crystal & symmetry & method & result \\
\hline
TbIr2B2 & Fddd & DFT (r2SCAN) & principal component of the electric field gradient at the boron site 1.41 ×10²¹ V/m²; B-site field-gradient asymmetry parameter 0.93; B quadrupolar coupling constant C_Q (absolute value) 1.38 MHz; frequency of the uppermost B NQR line 0.783 MHz \\
Mg14TiVO16 & #47 & r2SCAN+U & principal component of the electric field gradient at the titanium site -5.68 ×10²¹ V/m²; Ti-site field-gradient asymmetry parameter 0.11; Ti quadrupolar coupling constant C_Q (absolute value) 33.9 MHz; frequency of the uppermost Ti NQR line 7.26 MHz; principal component of the electric field gradient at the vanadium site 1.07 ×10²¹ V/m²; V-site field-gradient asymmetry parameter 0.60 \\
C6H12Cl2GeSe2 & Cmc21 & r2SCAN+rVV10 & principal component of the electric field gradient at the germanium site -6.77 ×10²¹ V/m²; Ge-site field-gradient asymmetry parameter 0.69; Ge quadrupolar coupling constant C_Q (absolute value) 32.1 MHz; frequency of the uppermost Ge NQR line 5.13 MHz; principal component of the electric field gradient at the selenium site -44.4 ×10²¹ V/m²; Se-site field-gradient asymmetry parameter 0.63 \\
CaInAs & #129 & r2SCAN+rVV10 & principal component of the electric field gradient at the calcium site 3.51 ×10²¹ V/m²; Ca-site field-gradient asymmetry parameter 0.00; Ca quadrupolar coupling constant C_Q (absolute value) 3.46 MHz; frequency of the uppermost Ca NQR line 0.742 MHz; principal component of the electric field gradient at the indium site -20.9 ×10²¹ V/m²; In-site field-gradient asymmetry parameter 0.00 \\
Ca2PdZn3 & R-3m & DFT (r2SCAN) & principal component of the electric field gradient at the palladium site -5.66 ×10²¹ V/m²; Pd-site field-gradient asymmetry parameter 0.00; Pd quadrupolar coupling constant C_Q (absolute value) 90.3 MHz; frequency of the uppermost Pd NQR line 27.1 MHz; principal component of the electric field gradient at the zinc site -2.04 ×10²¹ V/m²; Zn-site field-gradient asymmetry parameter 0.13 \\
TaMo5 & #12 & DFT (r2SCAN) & principal component of the electric field gradient at the tantalum site -3.13 ×10²¹ V/m²; Ta-site field-gradient asymmetry parameter 0.60; Ta quadrupolar coupling constant C_Q (absolute value) 240 MHz; frequency of the uppermost Ta NQR line 49.5 MHz \\
AgCu2InF8 & #82 & r2SCAN+U & principal component of the electric field gradient at the silver site 3.54 ×10²¹ V/m²; Ag-site field-gradient asymmetry parameter 0.00; principal component of the electric field gradient at the indium site 1.57 ×10²¹ V/m²; In-site field-gradient asymmetry parameter 0.00; In quadrupolar coupling constant C_Q (absolute value) 29.2 MHz; frequency of the uppermost In NQR line 4.87 MHz \\
Ti3Rh4Cu & #123 & DFT (r2SCAN) & principal component of the electric field gradient at the rhodium site 4.90 ×10²¹ V/m²; Rh-site field-gradient asymmetry parameter 0.19; principal component of the electric field gradient at the copper site 0.07 ×10²¹ V/m²; Cu-site field-gradient asymmetry parameter 0.00; Cu quadrupolar coupling constant C_Q (absolute value) 0.383 MHz; frequency of the uppermost Cu NQR line 0.192 MHz \\
Li2MnS2 & Ibam & DFT (r2SCAN) & principal component of the electric field gradient at the lithium site 0.137 ×10²¹ V/m²; Li-site field-gradient asymmetry parameter 1; Li quadrupolar coupling constant C_Q (absolute value) 0.133 MHz; frequency of the uppermost Li NQR line 0.077 MHz; principal component of the electric field gradient at the manganese site 4.12 ×10²¹ V/m²; Mn-site field-gradient asymmetry parameter 0.17 \\
Np3HfZr2N6 & #12 & DFT (r2SCAN) & principal component of the electric field gradient at the hafnium site 1.47 ×10²¹ V/m²; Hf-site field-gradient asymmetry parameter 0.30; Hf quadrupolar coupling constant C_Q (absolute value) 120 MHz; frequency of the uppermost Hf NQR line 25.5 MHz; principal component of the electric field gradient at the zirconium site 0.87 ×10²¹ V/m²; Zr-site field-gradient asymmetry parameter 0.15 \\
Rb2Cd2TeO6 & #12 & DFT (r2SCAN) & principal component of the electric field gradient at the tellurium site 2.30 ×10²¹ V/m²; Te-site field-gradient asymmetry parameter 0.66 \\
CaSn3I8 & R-3m & r2SCAN+rVV10 & principal component of the electric field gradient at the calcium site 0.20 ×10²¹ V/m²; Ca-site field-gradient asymmetry parameter 0.00; Ca quadrupolar coupling constant C_Q (absolute value) 0.201 MHz; frequency of the uppermost Ca NQR line 0.043 MHz \\
Mg5Cu2Ga5 & C2/m & DFT (r2SCAN) & principal component of the electric field gradient at the copper site 2.38 ×10²¹ V/m²; Cu-site field-gradient asymmetry parameter 0.08; Cu quadrupolar coupling constant C_Q (absolute value) 12.7 MHz; frequency of the uppermost Cu NQR line 6.35 MHz \\
β-ZnC2O4 & - & DFT (r2SCAN) & principal component of the electric field gradient at the zinc site -8.10 ×10²¹ V/m²; Zn-site field-gradient asymmetry parameter 0.71; Zn quadrupolar coupling constant C_Q (absolute value) 23.9 MHz; frequency of the uppermost Zn NQR line 6.63 MHz; principal component of the electric field gradient at the carbon site 3.97 ×10²¹ V/m²; C-site field-gradient asymmetry parameter 0.35 \\
CsMgCrCl6 & #149 & r2SCAN+U+rVV10 & principal component of the electric field gradient at the cesium site -9.10 ×10²¹ V/m²; Cs-site field-gradient asymmetry parameter 0.00; Cs quadrupolar coupling constant C_Q (absolute value) 0.754 MHz; frequency of the uppermost Cs NQR line 0.162 MHz; principal component of the electric field gradient at the magnesium site 0.20 ×10²¹ V/m²; Mg-site field-gradient asymmetry parameter 0.00 \\
Ti2CoPt2CuAl2 & #115 & DFT (r2SCAN) & principal component of the electric field gradient at the aluminum site 0.39 ×10²¹ V/m²; Al-site field-gradient asymmetry parameter 0.40; Al quadrupolar coupling constant C_Q (absolute value) 1.39 MHz; frequency of the uppermost Al NQR line 0.404 MHz \\
Y3Zn2Ge4 & #12 & DFT (r2SCAN) & principal component of the electric field gradient at the zinc site 3.35 ×10²¹ V/m²; Zn-site field-gradient asymmetry parameter 0.59; Zn quadrupolar coupling constant C_Q (absolute value) 9.87 MHz; frequency of the uppermost Zn NQR line 2.79 MHz \\
SrRuTaO6 & #149 & DFT (r2SCAN) & principal component of the electric field gradient at the strontium site -3.53 ×10²¹ V/m²; Sr-site field-gradient asymmetry parameter 0.01; Sr quadrupolar coupling constant C_Q (absolute value) 26.0 MHz; frequency of the uppermost Sr NQR line 4.34 MHz; principal component of the electric field gradient at the ruthenium site -0.164 ×10²¹ V/m²; Ru-site field-gradient asymmetry parameter 0.62 \\
KBa2CoO4 & #139 & r2SCAN+U & principal component of the electric field gradient at the potassium site 7.60 ×10²¹ V/m²; K-site field-gradient asymmetry parameter 0.00; K quadrupolar coupling constant C_Q (absolute value) 11.1 MHz; frequency of the uppermost K NQR line 5.54 MHz; principal component of the electric field gradient at the barium site -4.07 ×10²¹ V/m²; Ba-site field-gradient asymmetry parameter 0.00 \\
K2CuGeBr5 & #36 & r2SCAN+rVV10 & principal component of the electric field gradient at the copper site 9.04 ×10²¹ V/m²; Cu-site field-gradient asymmetry parameter 0.12; Cu quadrupolar coupling constant C_Q (absolute value) 48.1 MHz; frequency of the uppermost Cu NQR line 24.1 MHz; principal component of the electric field gradient at the germanium site -3.84 ×10²¹ V/m²; Ge-site field-gradient asymmetry parameter 0.23 \\
CaPtAl5 & #123 & DFT (r2SCAN) & principal component of the electric field gradient at the calcium site 0.80 ×10²¹ V/m²; Ca-site field-gradient asymmetry parameter 0.00; Ca quadrupolar coupling constant C_Q (absolute value) 0.785 MHz; frequency of the uppermost Ca NQR line 0.168 MHz \\
BaPtGe2 & #63 & DFT (r2SCAN) & principal component of the electric field gradient at the barium site 2.62 ×10²¹ V/m²; Ba-site field-gradient asymmetry parameter 0.06; Ba quadrupolar coupling constant C_Q (absolute value) 14.9 MHz; frequency of the uppermost Ba NQR line 7.47 MHz \\
NaTlPuF6 & #163 & r2SCAN+U & principal component of the electric field gradient at the fluorine site 3.73 ×10²¹ V/m²; F-site field-gradient asymmetry parameter 0.22 \\
Y3Ru2Zn3 & #63 & DFT (r2SCAN) & principal component of the electric field gradient at the ruthenium site 5.01 ×10²¹ V/m²; Ru-site field-gradient asymmetry parameter 0.65; Ru quadrupolar coupling constant C_Q (absolute value) 55.7 MHz; frequency of the uppermost Ru NQR line 15.6 MHz \\